Task: estimate the HSE06 on r2SCAN geometries result for an O atom (bonded to 2 In, 1 Ga and 1 Zn; 3.21 Å from the defect) at an O vacancy (charge 0; the missing O was bonded to 1 Ga and 3 Zn; nearest metals Zn at 1.7 Å, Zn at 1.8 Å, Ga at 1.8 Å, Zn at 2.6 Å and In at 3.4 Å) in amorphous InGaZnO4 (remark: such values missed their lab check; a learned potential made the glass).
Answer: C_Q(¹⁷O) -3.03 MHz

Task: estimate the HSE06 on r2SCAN geometries result for an O atom (bonded to 2 Ga and 1 Zn; 2.79 Å from the defect) at interstitial H (charge +1; as a hydroxyl; nearest metals Ga at 2.5 Å, Zn at 2.6 Å, Ga at 2.8 Å, Ga at 3.4 Å and Zn at 3.5 Å) in amorphous Ga-Zn oxide (Ga:Zn = 5:1) (remark: such values missed their lab check; a learned potential made the glass; includes a lasting rearrangement of the glass).
Answer: C_Q(¹⁷O) 6.14 MHz

Task: estimate the r²SCAN result for an O atom (bonded to 2 Ga and 1 Zn; 3.07 Å from the defect) at interstitial H (charge +1; as a hydroxyl; nearest metals Ga at 2.2 Å, Zn at 2.4 Å, Zn at 2.5 Å, Zn at 2.6 Å and Ga at 2.7 Å) in amorphous Ga-Zn oxide (Ga:Zn = 1:1) (remark: such values missed their lab check; a learned potential made the glass).
Answer: C_Q(¹⁷O) 5.36 MHz and quadrupole asymmetry parameter η 0.44

Task: estimate the LAK on r2SCAN geometries result for an O atom (bonded to 1 In and 2 Ga; to 1 In and 3 Ga without the defect; 2.80 Å from the defect) at interstitial H (charge +1; as a hydroxyl; nearest metals Ga at 2.4 Å, Zn at 2.5 Å, Ga at 2.5 Å, Ga at 2.8 Å and In at 2.9 Å) in amorphous In-Ga-Zn oxide (In:Ga:Zn = 2:2:1) (remark: such values missed their lab check; a learned potential made the glass; includes a lasting rearrangement of the glass).
Answer: C_Q(¹⁷O) 5.56 MHz

Task: estimate the r²SCAN result for an O atom (bonded to 2 In and 2 Zn; 3.27 Å from the defect) at an O vacancy (charge +2; the missing O was bonded to 2 In, 1 Ga and 1 Zn; nearest metals Zn at 2.1 Å, In at 2.5 Å, In at 2.5 Å, Ga at 2.7 Å and In at 3.5 Å) in a-InGaZnO (In:Ga:Zn = 3:1:1) (remark: such values missed their lab check; a learned potential made the glass; includes a lasting rearrangement of the glass).
Answer: C_Q(¹⁷O) 1.30 MHz and quadrupole asymmetry parameter η 0.11

Q: What does r²SCAN give for an O atom (neighbours Ga at 1.85 Å (which has 4 O), Ga at 1.90 Å (5 O), Ga at 1.99 Å (4 O); H at 2.21 Å; 2.22 Å from the defect) at interstitial H (charge -1; as H on metal; nearest metals Ga at 1.6 Å, Ga at 1.7 Å, Ga at 2.5 Å, Ga at 2.6 Å and Ga at 3.2 Å) in amorphous Ga2O3 (remark: such values missed their lab check; a learned potential made the glass; usually not the lowest form at this charge)?
A: The C_Q(¹⁷O) is 4.70 MHz and the quadrupole asymmetry parameter η is 0.49.

Task: estimate the LAK on r2SCAN geometries result for an O atom (bonded to 1 In and 3 Zn; 2.89 Å from the defect) at an O vacancy (charge 0; the missing O was bonded to 3 In and 1 Zn; nearest metals In at 1.8 Å, Zn at 1.8 Å, In at 2.5 Å, In at 3.1 Å and Zn at 3.6 Å) in a-InGaZnO (In:Ga:Zn = 4:2:3) (remark: such values missed their lab check; a learned potential made the glass; the sign means little, as η is near 1).
Answer: C_Q(¹⁷O) -1.50 MHz

Task: estimate the r²SCAN result for an O atom (bonded to 3 In and 1 Ga at 1.83 to 2.60 Å) (the higher in coupling of 2 such) in amorphous In-Ga oxide (In:Ga = 2:1) (defect-free, quenched sample 2) (remark: such values missed their lab check; a learned potential made the glass).
Answer: C_Q(¹⁷O) -3.42 MHz and quadrupole asymmetry parameter η 0.41

Q: What does HSE06 on r2SCAN geometries give for an O atom (of a hydroxyl; neighbours In at 2.14 Å (which has 5 O), In at 2.21 Å (5 O), In at 2.54 Å (6 O); H at 1.002 Å; 1.0 Å from the defect) at interstitial H (charge -1; as a hydroxyl; nearest metals In at 2.4 Å, In at 2.5 Å, In at 2.6 Å, Ga at 2.9 Å and In at 2.9 Å) in amorphous In-Ga oxide (In:Ga = 3:1) (remark: such values missed their lab check; a learned potential made the glass; it may ionize in a larger cell; metals trap two of the electrons, and in HSE06 such forms are almost never as stable as charge +1)?
A: The C_Q(¹⁷O) is 4.78 MHz and the quadrupole asymmetry parameter η is 0.55.

Task: estimate the HSE06 on r2SCAN geometries result for an O atom (bonded to 4 In; 3.57 Å from the defect) at interstitial H (charge +1; as a hydroxyl; nearest metals Zn at 2.3 Å, Zn at 2.6 Å, In at 2.6 Å, In at 2.6 Å and Ga at 2.8 Å) in a-InGaZnO (In:Ga:Zn = 5:1:3) (remark: such values missed their lab check; a learned potential made the glass; the sign means little, as η is near 1).
Answer: C_Q(¹⁷O) 2.54 MHz

Task: estimate the HSE06 on r2SCAN geometries result for an O atom (bonded to 1 In and 2 Zn; 2.67 Å from the defect) at an O vacancy holding two H (charge +2; as one H on metal and a hydroxyl; the missing O was bonded to 2 In and 2 Zn; nearest metals In at 2.0 Å, Zn at 2.5 Å, In at 2.8 Å, Zn at 3.1 Å and Zn at 3.5 Å) in a-InGaZnO (In:Ga:Zn = 1:1:2) (remark: such values missed their lab check; a learned potential made the glass).
Answer: C_Q(¹⁷O) 5.28 MHz

Task: estimate the HSE06 on r2SCAN geometries result for an O atom (bonded to 1 In and 2 Ga; 3.62 Å from the defect) at an O vacancy holding two H (charge 0; as two H on metals; the missing O was bonded to 2 In and 1 Zn; nearest metals In at 2.0 Å, Zn at 2.3 Å, In at 2.4 Å, Ga at 2.8 Å and Ga at 3.4 Å) in a-InGaZnO (In:Ga:Zn = 3:2:1) (remark: such values missed their lab check; a learned potential made the glass).
Answer: C_Q(¹⁷O) 5.78 MHz

Task: estimate the r²SCAN result for an O atom (bonded to 1 In and 2 Ga; 2.90 Å from the defect) at interstitial H (charge +1; as a hydroxyl; nearest metals Ga at 2.5 Å, In at 2.6 Å, In at 2.6 Å, In at 2.9 Å and In at 2.9 Å) in a-In-Ga-O (cation ratio In:Ga = 1:2) (remark: such values missed their lab check; a learned potential made the glass; includes a lasting rearrangement of the glass).
Answer: C_Q(¹⁷O) 5.06 MHz and quadrupole asymmetry parameter η 0.43

Q: What does HSE06 on r2SCAN geometries give for an O atom (bonded to 1 In, 1 Ga and 2 Zn; to 1 In, 1 Ga and 1 Zn without the defect; 3.13 Å from the defect) at interstitial H (charge -1; as H on metal; nearest metals In at 1.8 Å, In at 2.5 Å, In at 2.9 Å, In at 3.2 Å and Zn at 3.3 Å) in a-InGaZnO (In:Ga:Zn = 2:1:3) (remark: such values missed their lab check; a learned potential made the glass; usually not the lowest form at this charge)?
A: The C_Q(¹⁷O) is -2.25 MHz.

Task: estimate the LAK on r2SCAN geometries result for an O atom (bonded to 4 In at 2.04 to 2.56 Å) in a-InGaZnO (In:Ga:Zn = 10:1:1) (defect-free, quenched sample 4) (remark: such values missed their lab check; a learned potential made the glass).
Answer: C_Q(¹⁷O) 3.69 MHz

Task: estimate the HSE06 on r2SCAN geometries result for an O atom (bonded to 2 Ga and 1 Zn; 2.31 Å from the defect) at an O vacancy (charge 0; the missing O was bonded to 1 In and 3 Ga; nearest metals In at 1.8 Å, Ga at 2.0 Å, Ga at 2.3 Å, Ga at 2.3 Å and Zn at 3.5 Å) in a-InGaZnO (In:Ga:Zn = 2:3:1) (remark: such values missed their lab check; a learned potential made the glass).
Answer: C_Q(¹⁷O) 5.47 MHz

Task: estimate the r²SCAN result for an O atom (bonded to 1 In, 1 Ga and 2 Zn; 3.16 Å from the defect) at an O vacancy (charge 0; the missing O was bonded to 1 In, 2 Ga and 1 Zn; nearest metals Ga at 1.6 Å, In at 1.6 Å, Zn at 1.9 Å, Ga at 3.2 Å and Ga at 3.2 Å) in amorphous In-Ga-Zn oxide (In:Ga:Zn = 1:2:1) (remark: such values missed their lab check; a learned potential made the glass; includes a lasting rearrangement of the glass).
Answer: C_Q(¹⁷O) 2.13 MHz and quadrupole asymmetry parameter η 0.49

Q: What does HSE06 on r2SCAN geometries give for an O atom (bonded to 4 Zn; 3.09 Å from the defect) at an O vacancy holding one H (charge +1; as H on metal; the missing O was bonded to 2 In and 2 Zn; nearest metals Zn at 2.2 Å, In at 2.2 Å, Zn at 2.6 Å, Zn at 2.6 Å and In at 2.7 Å) in a-InGaZnO (In:Ga:Zn = 5:1:6) (remark: such values missed their lab check; a learned potential made the glass)?
A: The C_Q(¹⁷O) is -2.73 MHz.

Q: What does HSE06 on r2SCAN geometries give for an O atom (bonded to 1 In and 3 Zn; 3.83 Å from the defect) at interstitial H (charge -1; as a hydroxyl; nearest metals Zn at 2.2 Å, Zn at 2.4 Å, Zn at 2.4 Å, Zn at 2.4 Å and Zn at 2.4 Å) in a-In-Zn-O (cation ratio In:Zn = 1:3) (remark: such values missed their lab check; a learned potential made the glass; it may ionize in a larger cell; metals trap two of the electrons, and in HSE06 such forms are almost never as stable as charge +1)?
A: The C_Q(¹⁷O) is -1.63 MHz.

Task: estimate the HSE06 on r2SCAN geometries result for an O atom (bonded to 1 In and 3 Zn; 3.60 Å from the defect) at interstitial H (charge +1; as a hydroxyl; nearest metals Zn at 2.4 Å, In at 2.8 Å, Zn at 2.8 Å, Zn at 2.8 Å and In at 2.9 Å) in a-In-Zn-O (cation ratio In:Zn = 1:5) (remark: such values missed their lab check; a learned potential made the glass; includes a lasting rearrangement of the glass).
Answer: C_Q(¹⁷O) -2.27 MHz

Task: estimate the LAK on r2SCAN geometries result for an O atom (bonded to 4 In; 3.93 Å from the defect) at interstitial H (charge -1; as H on metal; nearest metals In at 1.9 Å, In at 2.0 Å, In at 2.7 Å, In at 2.9 Å and In at 3.4 Å) in a-In-Zn-O (cation ratio In:Zn = 5:1) (remark: such values missed their lab check; a learned potential made the glass; usually not the lowest form at this charge; includes a lasting rearrangement of the glass).
Answer: C_Q(¹⁷O) -3.20 MHz

Task: estimate the r²SCAN result for an O atom (bonded to 1 In, 1 Ga and 1 Zn at 1.88 to 2.06 Å) in amorphous In-Ga-Zn oxide (In:Ga:Zn = 1:1:4) (defect-free, quenched sample 1) (remark: such values missed their lab check; a learned potential made the glass).
Answer: C_Q(¹⁷O) 4.99 MHz and quadrupole asymmetry parameter η 0.38

Task: estimate the r²SCAN result for an O atom (bonded to 1 Ga and 2 Zn; 3.38 Å from the defect) at an O vacancy holding one H (charge -1; as H on metal; the missing O was bonded to 1 In and 2 Ga; nearest metals Ga at 1.9 Å, In at 2.0 Å, Ga at 2.7 Å, Zn at 3.1 Å and Zn at 3.3 Å) in a-InGaZnO (In:Ga:Zn = 2:1:1) (remark: such values missed their lab check; a learned potential made the glass; it may ionize in a larger cell; metals trap two of the electrons, and in HSE06 such forms are almost never as stable as charge +1).
Answer: C_Q(¹⁷O) 4.84 MHz and quadrupole asymmetry parameter η 0.38

Q: What does LAK on r2SCAN geometries give for an O atom (bonded to 4 In at 2.10 to 2.29 Å) in amorphous In2O3 (defect-free, quenched sample 1) (remark: such values missed their lab check; a learned potential made the glass)?
A: The C_Q(¹⁷O) is 2.70 MHz.

Task: estimate the LAK on r2SCAN geometries result for an O atom (bonded to 2 In and 1 Ga at 1.85 to 2.14 Å) in a-In-Ga-O (cation ratio In:Ga = 1:1) (defect-free, quenched sample 3) (remark: such values missed their lab check; a learned potential made the glass).
Answer: C_Q(¹⁷O) 3.60 MHz